Y₅SbSe₄ (C2/m, #12), bromine-for-selenium substitution (Br_{Se}) (site 2 of 2), 1-in-20 replacement; HSE06 (remark: doubtful: it includes the strain energy of another functional's geometry); substitution energy: 1.89 eV
Ba4Pd2Au (R-3m); PBEsol; volume: 32.5 Å³/atom